Computed values

ωB97M-V/SMD//B3LYP-D4 gives the fifth transition state in the aqueous cleavage of the Si-O bond of SiF3-OSi(NH2)3 (a cluster model of silicon oxynitride) by H3PO4 (3 further explicit waters, etchant at 1 mol/L, associative path; at this point: Si-O breaks) a Wiberg index of the scissile Si–O bond to the leaving group of 0.06, an IAO charge on the central Si atom of 2.00 e and an intrinsic atomic orbital (IAO) charge of the departing oxygen of -0.91 e. RPBE predicts that O diffusion along the coherent interface of Ir(111) with Ru(0001) (1:1 surface unit cells, twist angle 0°, in-plane strain in Ru of 0.5% and 0.5%) (remark: the same calculation in r2SCAN missed its lab check; an idealized interface) has an activation energy for diffusion along [-101] (including any defect formation energy) of 1.63 eV, an activation energy for diffusion along [1-21] (including any defect formation energy) of 1.63 eV, a minimum activation energy over directions, referenced to bulk diffusion of -1.00 eV and a minimum Qgb plus segregation energy, relative to lattice diffusion of -1.72 eV. HSE predicts that interstitial O near the interface of ZrO2/SiO2 on Si(001) (0.9 Å into the amorphous SiO2 from interface 1, the upper (001) face of Si against SiO2, bonded to 2 Si at charge +1, bonded to 2 Si at charge -2) (remark: one site in one model; its rebonding leaves an atom further out short of a bond; the defect moves or rebonds away from this site; this method missed its lab check) has an A_iso(29Si) of the atom with the highest spin population, q = -1 of -266.6 MHz. ωB97M-V//r2SCAN+rVV10 predicts that the etch step (*N)2(*NH)SiF + HCl(g) → (*N)(*NH)SiClF + *NH (HCl breaking the Si-N back bond (to *N)) on β-Si3N4(0001) with surface densities of 6.0 NH2/nm² and 6.0 NH/nm² (in-plane supercell area: 1.50 nm2) (remark: r2SCAN+rVV10 missed its lab check on barriers; a higher saddle may lie on the way; the saddle covers only a later part of the step) has an intrinsic activation energy (relative to the adsorbed reactant) of 2.57 eV and a transition-state energy relative to the separated reactants of 1.57 eV. r²SCAN gives Bi on N's site in NbN in P-6m2 (rich limits set by the pure elements or spontaneous vacancies, ignoring other compounds) (remark: not checked against measurements) a Bi impurity formation energy in the Nb-rich limit, referenced to bulk Bi of 10.13 eV and a Bi impurity formation energy in the N-rich limit, referenced to bulk Bi of 12.79 eV. HSE gives Zn on Hf's site in HfSiO4 in I41/amd (net spin 1 μB at charge +1 and 0 μB at charge 0) (remark: the same atoms are lower as another defect; the carrier changes its orbital on the way; from an extrapolated curve; such barriers missed their lab check, and real ones can be far lower) a classical barrier to hole trapping by the defect in charge state 0, from configuration-coordinate curves of 0.11 eV and an activation barrier for capture of a hole at charge 0, Marcus model of 0.13 eV. PBE0-D3(BJ)/SMD//B3LYP-D4 with no outer waters gives the aqueous equilibrium [Rh(H2O)6]³⁺ + C3H4N2 ⇌ [Rh(C3H4N2)(H2O)5]³⁺ + H2O (ligand, in any protonation state: imidazole) (remark: the same calculation in ωB97M-V/SMD missed its lab check; the method's mean absolute error on like measurements is 10.0 log units) a log₁₀ K_bind (25 °C) of 14.4. HSE predicts that the Mn_Sn defect in rutile SnO2 (charge 0, spin 3/2, about D2h symmetry, nucleus: O with 1 Mn at 1.96 Å and 2 Sn at 2.09 Å, 1.96 Å from the atom with the most spin, mean of 2 alike) has a principal component of A(¹⁷O) with the smallest absolute value of 0.82 MHz, an intermediate-magnitude principal value of the ¹⁷O hyperfine tensor of -2.77 MHz, an oxygen-17 hyperfine interaction tensor eigenvalue farthest from zero of 8.21 MHz and a core-polarisation term of the isotropic ¹⁷O HFCC of -1.16 MHz. r2SCAN-D4//ωB97X-D3(BJ) predicts that the reactant complex of the gas-phase abstraction Ru(CH3)Cp(CO)2 + O → Ru(CH2)Cp(CO)2 + OH (2S+1 = 3) (remark: not checked against measurements) has a ΔH_298 with respect to the isolated reactants of -51.2 kJ/mol. LAK on r2SCAN geometries predicts that Cd-site-doped CdTe (F-43m) with 4.5×10²⁰ Cu atoms per cm³ (3.12% of that sublattice) (non-SOC calculation, ordered array of charge-neutral dopants, undoped r2SCAN+rVV10 cell parameters) (remark: the same calculation in HSE06 missed its lab check) has a calculated Δ(EC − EV) on doping for the host-like band edges of -0.115 eV. ωB97X-D3(BJ) gives the gas-phase abstraction SiCl(CH3)3 + NH2 → SiCl(CH2)(CH3)2 + NH3 a 298 K reaction entropy at 1 bar of 15.6 J/(mol K) and a ΣZPE(products) − ΣZPE(reactants) of 4.2 kJ/mol. r²SCAN predicts that a nitrogen dangling bond with two Si neighbours and one Ga neighbour plus an added F atom, near the interface of Si3N4 grown on the polar faces of GaN (depth 1.1 Å in a-Si3N4 from interface 1 with the Ga face (0001) of GaN) (remark: one site in one model; the site was built around H, so may be tight; a lower structure may be missing; the passivant doesn't stay bonded at the defect; the defect moves or rebonds away from this site; not checked against measurements) has a F binding energy, EF at the top of the GaN valence band, reference interstitial F 4.7 Å into amorphous Si3N4, positive when bound of -1.17 eV, a binding energy of F relative to an interstitial F 4.7 Å into the amorphous Si3N4, EF at the GaN midgap (positive = bound) of -0.71 eV and a F binding energy (positive if bound) relative to interstitial F 4.7 Å into amorphous Si3N4, Fermi level at the CBM of GaN of -0.71 eV.